When the Mössbauer signal from 121Sb nuclei in La5Ag2Sb in I4/mcm is calculated with r²SCAN, the Sb isomer shift relative to InSb is 1.40 mm/s, the quadrupole coupling eQV_zz at the Sb site is 4.20 mm/s, the EFG Vzz (Sb) is -9.57 ×10²¹ V/m² and the asymmetry parameter of the electric field gradient at Sb is 0.00.
We ran r²SCAN on the Mössbauer signal from 197Au nuclei in Pd3AuAs8 in R-3 and found that its Au quadrupole splitting is -0.14 mm/s, its EFG Vzz (Au) is -1.29 ×10²¹ V/m² and its asymmetry parameter of the electric field gradient at Au is 0.00.